Simulation summary

Crystal; Symmetry; System; Theory; Result; experiment
perovskite KMgF3; Pm-3m; -; r²SCAN; "shear modulus 51 GPa; Young's modulus 127 GPa"; shear modulus = 48.86 GPa (cubic perovskite, 298 K, Hill average of single-crystal elastic constants, ultrasonic pulse)
Ti3GeN; Pm-3m; -; r²SCAN; "shear modulus 58 GPa; Young's modulus 156 GPa"; -
Ag2CdSiTe4; I-4; elements: metals; r²SCAN; energy of the cheapest swap of two unlike atoms 0.19 eV; -
K24Ag7TiF48 (potassium silver titanium fluoride); P-1; -; HSE; calculated band gap 1.73 eV; -
Cu2GeSeS2; Cmc2_1; -; r²SCAN; magnetic moment 0.00 μB/atom; -
Pr2Rh3Ge (praseodymium rhodium germanide); R-3m; -; r²SCAN; bulk modulus 136 GPa; -
MnNi6As (manganese nickel arsenide); P4/mmm; -; r²SCAN; volume 11.2 Å³/atom; -
Ca2V3O8; C2/m; (100) surface, on: anion; r²SCAN+U; adsorption energy of H on an anion -0.24 eV; -
Y2Mo4O15 (yttrium molybdenum oxide); P2_1/c; (100) surface plane; r²SCAN; surface energy 0.44 J/m2; -
CdI2-type HfSe2; -; -; r²SCAN+rVV10; exfoliation energy 18.7 meV/Å²; -
CdGa7Al8Sb16 (cadmium gallium aluminum antimonide); P1; -; GGA-PBEsol; bulk modulus 52 GPa; -
Cu16In7ZrO32; C2; -; r²SCAN+U; formation energy -1.24 eV/atom; -
TiCoRuAl intermetallic; F-43m; -; r²SCAN; bulk modulus 216 GPa; -
RuIr2Si2 (ruthenium iridium silicide); P-6m2; -; r²SCAN; "density 12.18 g/cm³; energy above competing phases 432 meV/atom; cohesive energy 6.16 eV/atom; states at Fermi level 0.54 per eV per atom"; -
SrMg2N2 (strontium magnesium nitride); P-3m1; -; evGW0; calculated band gap 3.47 eV; -
Y16Zn7PdS32 (yttrium zinc palladium sulfide); P-43m; (310) surface plane; r²SCAN; surface energy 0.68 J/m2; -